PBEsol run on CaTiS3 (calcium titanium sulfide) in P4mm (remark: doubtful: it relaxed to a cell whose proportions differ from the given one's by over 8%) finished: formation enthalpy = -1.50 eV atom⁻¹